Calculated properties

BiLi2Se3 [No. 2]; r²SCAN; cell volume per atom 24.9 Å^3/atom
Al4Ga2O9 [No. 12]; r²SCAN; cell volume per atom 9.7 Å^3/atom
Sr2BeN2 [I4/mmm]; r²SCAN; cell volume per atom 17.2 Å^3/atom
Ca2P2S6 [No. 14]; r²SCAN; cell volume per atom 22.2 Å^3/atom
Mn5Ni8Sn3 [R-3m]; r²SCAN; cell volume per atom 13.4 Å^3/atom
Ti3O13P3 [No. 11]; r²SCAN+U; cell volume per atom 13.1 Å^3/atom
Al2AuNb [No. 123]; r²SCAN; cell volume per atom 16.1 Å^3/atom
SbTeBr [P3m1]; r²SCAN+rVV10; cell volume per atom 33.1 Å^3/atom